When the point defect Fe_Mg in CuMgO4V (Cmcm, no. 63) (in the growth that favours it most) is calculated with r²SCAN with HSE06 band edges, the formation energy E_f of the defect with charge +1 for a Fermi level at the top of the valence band is -0.67 eV and the formation energy E_f of the defect with charge 0 for a Fermi level at the top of the valence band is 0.55 eV.
We ran r²SCAN with HSE06 band edges on the point defect Fe_Si in orthorhombic BaO5Si2 (in the growth that favours it most) (remark: further charges may be stable) and found that its formation energy E_f of the defect with charge +1 for a Fermi level at the top of the valence band is 0.35 eV and its formation energy E_f of the defect with charge 0 for a Fermi level at the top of the valence band is 1.60 eV.
We ran r²SCAN with HSE06 band edges on the point defect Ba_Zn in BaO7Si2Zn2 (Cmcm, no. 63) (in the growth that favours it most) and found that its formation energy E_f of the defect with charge +1 for a Fermi level at the top of the valence band is 1.44 eV and its formation energy E_f of the defect with charge 0 for a Fermi level at the top of the valence band is 2.14 eV.
When the point defect Fe_Hf in Hf2N2O (P1, no. 1) (site 1a at 0.53 0.76 0.72, in the growth that favours it most) is calculated with r²SCAN with HSE06 band edges (remark: further charges may be stable), the formation energy E_f of the defect with charge -4 for a Fermi level at the top of the valence band is 13.58 eV.
We ran r²SCAN with HSE06 band edges on the point defect O_i in Na3O3Sb (I-43m, no. 217) (in the growth that favours it most) and found that its formation energy E_f of the defect with charge +2 for a Fermi level at the top of the valence band is 1.42 eV.
When the point defect Pd_Na in Na2O7P2Pd (C2/c, no. 15) (in the growth that favours it most) is calculated with r²SCAN with HSE06 band edges (remark: further charges may be stable), the formation energy E_f of the defect with charge +1 for a Fermi level at the top of the valence band is -0.61 eV and the formation energy E_f of the defect with charge -1 for a Fermi level at the top of the valence band is 4.01 eV.
We ran r²SCAN+rVV10 with HSE06 band edges on Tm on Cs's site in anti-CdCl2-type Cs2O (R-3m) (in the growth that favours it most) (remark: further charges may be stable) and found that its formation energy E_f of the defect with charge +1 for a Fermi level at the top of the valence band is -0.47 eV.
When the point defect W_Ta in LiO8Ta3 (C2/c, no. 15) (site 8f at 0.24 0.09 0.75, in the growth that favours it most) is calculated with r²SCAN with HSE06 band edges, the formation energy E_f of the defect with charge +1 for a Fermi level at the top of the valence band is -3.42 eV, the formation energy E_f of the defect with charge 0 for a Fermi level at the top of the valence band is 0.75 eV, the formation energy E_f of the defect with charge -1 for a Fermi level at the top of the valence band is 5.13 eV, the formation energy E_f of the defect with charge -2 for a Fermi level at the top of the valence band is 9.66 eV and the formation energy E_f of the defect with charge -3 for a Fermi level at the top of the valence band is 14.45 eV.
We ran r²SCAN+rVV10 with HSE06 band edges on the point defect Mn_Ga in Ga2Te3 (Cc, no. 9) (site 4a at 0 0.09 0, in the growth that favours it most) (remark: further charges may be stable) and found that its formation energy E_f of the defect with charge 0 for a Fermi level at the top of the valence band is 0.78 eV and its formation energy E_f of the defect with charge -1 for a Fermi level at the top of the valence band is 0.78 eV.
When Nb on In's site in InNbO4 (P2/c) (in the growth that favours it most) is calculated with r²SCAN with HSE06 band edges, the formation energy E_f of the defect with charge +2 for a Fermi level at the top of the valence band is -7.05 eV, the formation energy E_f of the defect with charge +1 for a Fermi level at the top of the valence band is -3.24 eV and the formation energy E_f of the defect with charge 0 for a Fermi level at the top of the valence band is 0.96 eV.
We ran r²SCAN with HSE06 band edges on the point defect P_S in FNdS (P4/nmm, no. 129) (in the growth that favours it most) and found that its formation energy E_f of the defect with charge +2 for a Fermi level at the top of the valence band is -0.33 eV.
We ran r²SCAN with HSE06 band edges on the point defect Al_Si in Li3NaO4Si (I4_1/a, no. 88) (in the growth that favours it most) (remark: further charges may be stable) and found that its formation energy E_f of the defect with charge 0 for a Fermi level at the top of the valence band is 0.81 eV.